1. MgHfPd2 (Cmmm): DFT-r2SCAN bulk modulus K 105 GPa
2. Li2RbCsBr4 (Imm2): PET-OMAD-S (machine-learned potential) bulk modulus K 16 GPa
3. Ni6PtPd3 (Pm): MACE-MPA-0 (machine-learned potential) bulk modulus K 188 GPa
4. Ni3CuCs4As4 (P1): PET-OMat-S (machine-learned potential) bulk modulus K 21 GPa
5. VRbN2 (Fd-3m): vdW-DF3-opt1 bulk modulus K 113 GPa
6. PtMg2Sr (R3m): DFT-PBEsol bulk modulus K 41 GPa
7. PtRu4 (P6_3/mmc): DFT-PBEsol bulk modulus K 332 GPa
8. Zr2SiGeO8 (I-4m2): DFT-r2SCAN bulk modulus K 219 GPa